DFT results

At the hybrid DFT (HSE06) level, CuAgCoBr₄ (I4̄) shows a volume of 29.5 Å³ per atom.
According to MS2, BaAg₂S₂ (I4₁/amd) has a calculated smallest direct gap of 2.458 eV.
According to WC, HfVSi₂O₇ (C2) (pressure: 3 GPa) has a largest spin moment on one atom of 2.482 μB.
At the DFT-PBEsol level, La₂RhGa (Amm2) shows a Poisson's ratio (Hill average) of 0.416, a longitudinal speed of sound in a polycrystal of 3.336 km/s, a transverse speed of sound in a polycrystal of 1.266 km/s and an elastic Debye temperature of 147.4 K.
At the r2SCAN+D3(BJ) level, ScInS3 (Cmc21) shows a lowest optical phonon at the zone centre (negative if imaginary) of 46.14 cm⁻¹.
At the vdW-DF3-opt1 level, LaZnGa (P6₃/mmc) shows a density of states within about 0.2 eV of the Fermi level of 0.742 states/eV per atom.
According to DFT (r2SCAN), Mg₂BeTe₃ (Cc) has a volume of 29.7 Å³ per atom.
At the BLYP level, Co₄Ni₂Al₃In₃ (I4/mmm) shows a density of states within about 0.4 eV of the Fermi level of 0.604 states/eV per atom, a spin polarisation near the Fermi level of 4.74 % and a largest spin moment on one atom of 0.428 μB.